Calculated properties

- low-density a-InGaZnO4 model with ρ = 5.24 g·cm⁻³, Zn atom (bonded to 5 O; 3.26 Å from the defect) at an O vacancy holding one H (charge +1; as H on metal; the missing O was bonded to 2 Ga and 2 Zn; nearest metals Ga at 1.8 Å, Ga at 1.9 Å, Zn at 2.6 Å, Zn at 3.3 Å and Zn at 3.6 Å): r2SCAN (remark: such values missed their lab check; a learned potential made the glass) quadrupole coupling C_Q of ⁶⁷Zn 9.7 MHz, field-gradient asymmetry η 0.46